{"formula": "CO₂ adsorbed on the clean TiN(100) surface", "case": "intact molecule, surface coverage 0.86 nm^-2", "xc": "vdW-DF2", "closest bonding distance of adsorbate C to surface N [Å]": 1.41}